First-principles data

[SevenNet-0 (machine-learned potential)] Hg2STe (P3m1): average volume per atom = 32.0 A^3/atom